Calculated properties

[LDA] beryllium selenide (P6_3/mmc), at 6 GPa: hole mass (harmonic mean over directions) = 0.398 m_e
[r2SCAN] Rb3KCu2Sb2 (Pm), -3.6% uniaxial strain along [100], other dimensions held (remark: doubtful): hole mass (harmonic mean over directions) = 1.940 m_e
[PBEsol] GaNaS2 (I-42d): hole mass (harmonic mean over directions) = 0.618 m_e, shear modulus (Hill average) = 11.12 GPa, Young's modulus (Hill average) = 30.24 GPa, elastic constant C11 = 79.27 GPa, elastic constant C12 = 29.79 GPa
[PBEsol] ordered Ba0.5Sr0.5In2O4 (P1) (remark: doubtful): hole mass (harmonic mean over directions) = 2.249 m_e
[r2SCAN+rVV10] GaBN2 (Aem2) (remark: doubtful): hole mass (harmonic mean over directions) = 1.182 m_e
[r2SCAN+D4] C6H13ClN2 (Cmc2_1), at 1 GPa (remark: doubtful): hole mass (harmonic mean over directions) = 6.296 m_e
[r2SCAN+D3(BJ)] CBrAs (R3m): hole mass (harmonic mean over directions) = 1.071 m_e
[HSE06] Li5NI2 (Immm) (remark: doubtful): hole mass (harmonic mean over directions) = 3.199 m_e
[r2SCAN] InCuSiTe4 (I-4): hole mass (harmonic mean over directions) = 0.281 m_e, shear modulus (Hill average) = 17.56 GPa, Young's modulus (Hill average) = 44.48 GPa, elastic constant C11 = 49.49 GPa, elastic constant C12 = 16.59 GPa
[LDA] C7H4Br2O (P2_1/m): hole mass (harmonic mean over directions) = 1.473 m_e
[rVV10] C10H7Sb3 (P-1) (remark: doubtful): hole mass (harmonic mean over directions) = 0.714 m_e
[rev-vdW-DF2] carbon monoxide (Pnma) (remark: doubtful): hole mass (harmonic mean over directions) = 4.989 m_e
[PBEsol+D3(BJ)] C10H6Tl2F4N4 (C2/m), at 4 GPa (remark: doubtful): hole mass (harmonic mean over directions) = 1.993 m_e
[GFN1-xTB (tight binding)] ordered W0.5Mo0.5S1.5Se0.5, sheet, +2% uniaxial strain in its plane, at right angles to a shortest lattice vector, other dimensions held: hole mass (harmonic mean over directions) = 1.196 m_e, energy relative to the unstrained cell = 3.540 meV/atom, uniaxial stress, positive in tension = 1.809 N/m
[r2SCAN] PbSrCu2Lu2S6 (Amm2), -0.75% uniaxial strain along [100] (remark: doubtful): hole mass (harmonic mean over directions) = 1.371 m_e
[PBEsol] PbLi2GeS3Se (Cc): hole mass (harmonic mean over directions) = 0.612 m_e, energy relative to the Cm order with 50% unlike pairs = 0.632 meV/atom
[r2SCAN+D3(BJ)] C10H7F2NO3S (P-1) (remark: doubtful): hole mass (harmonic mean over directions) = 4.143 m_e
[WC] MoMgCa2O6 (C2/m) (remark: doubtful): hole mass (harmonic mean over directions) = 2.175 m_e
[WC] BeCaSbH (P3m1): hole mass (harmonic mean over directions) = 0.527 m_e
[HSE06+D3(BJ)] C4H6S2 (Fdd2) (remark: doubtful): hole mass (harmonic mean over directions) = 4.499 m_e
[PBEsol] ordered AgZnAl0.5Ga0.5S3 (P1): hole mass (harmonic mean over directions) = 1.102 m_e, shear modulus (Hill average) = 25.95 GPa, Young's modulus (Hill average) = 69.73 GPa, Poisson's ratio (Hill average) = 0.344, longitudinal speed of sound in a polycrystal = 5.014 km/s
[HSE06+D3] C6H9BrN2Se2 (C2/c), on the lattice of C6H9BrN2S2 (remark: doubtful): hole mass (harmonic mean over directions) = 3.084 m_e
[r2SCAN] PtLaSbO6 (P312) (remark: doubtful): hole mass (harmonic mean over directions) = 2.458 m_e
[rev-vdW-DF2] C2N2Te3 (Pnma) (remark: doubtful): hole mass (harmonic mean over directions) = 0.818 m_e